Calculated properties

Formula & System & Functional & Remark & Result \\
\hline
α-cristobalite SiO2(101) with 4.9 single silanols per nm² & C atom (in C6H17HfN2S; bonded to 3 H and C; one of 2 alike) of the adsorbed product of the step O-Hf(NEtMe)3* + H2S → O-Hf(NEtMe)2(SH)* + HNEtMe (earlier: Hf(NEtMe)4 binds at O-H and loses NEtMe as HNEtMe), coverage 0.61 per nm² & HSE06 ΔSCF on r2SCAN+rVV10 geometries & not checked against measurements; the product may have lower forms & C 1s binding energy shift relative to C bonded to 3 H and one C in gas-phase Hf(NEtMe)4 -0.42 eV \\
amorphous Al$_2$O$_3$ surface with F at an areal density of 7.2 atoms/nm² & C atom (bonded to 3 H and C; one of 2 alike) of intact adsorbed acetylacetone (enol), adsorbed at a surface density of 0.90 × 10¹⁴ per cm² & HSE06 ΔSCF on r2SCAN+rVV10 geometries & not checked against measurements; one small patch, and a learned potential made the glass; the surface is metastable, as it has a lower form & core-level shift of C 1s with respect to the C bonded to 3 H and C in gaseous acetylacetone, averaged over 2 such atoms 0.57 eV \\
chlorinated monoclinic HfO$_2$(-111) bearing Cl at 2.3 terminal and 6.9 bridging sites per nm² & C atom (bonded to 3 H and O) of intact adsorbed MeOH, adsorbed at a surface density of 0.76 × 10¹⁴ per cm² & PBEsol ΔSCF on r2SCAN+rVV10 geometries & not checked against measurements & C 1s BE shift referenced to C with 3 H and one O as bonded neighbours in methanol vapour -0.28 eV \\